1. ZB GaAs, As-site I (I_As), charge state +2: r²SCAN I self-force constant (same in all directions) 4.3 eV/Å²